DFT results

We ran HSE06 on Mo₃CAs (No. 63) (+1.5% biaxial strain in the (001) plane) and found that its average DOS within approximately ±0.2 eV of the Fermi level is 0.584 states/eV per atom, its ΔE vs. the undeformed cell is 7.354 meV atom⁻¹ and its average in-plane stress (σ_xx + σ_yy)/2 (tensile > 0) is 5.409 GPa. When TiRuNi3Al3 (Amm2) (+1.6% uniaxial strain along [100], other dimensions held) is calculated with PBEsol, the average DOS within approximately ±0.2 eV of the Fermi level is 0.628 states/eV per atom, the ΔE vs. the undeformed cell is 2.874 meV atom⁻¹ and the uniaxial stress (tension positive) is 4.929 GPa. We ran HISS on Au₂Pb₃ (No. 194) and found that its average DOS within approximately ±0.2 eV of the Fermi level is 0.425 states/eV per atom. When ScHf2VC4 (P2/m) (-4.5% biaxial strain in the (010) plane) is calculated with r2SCAN, the average DOS within approximately ±0.2 eV of the Fermi level is 0.174 states/eV per atom, the ΔE vs. the undeformed cell is 86.45 meV atom⁻¹ and the average in-plane stress (σ_xx + σ_yy)/2 (tensile > 0) is -28.37 GPa.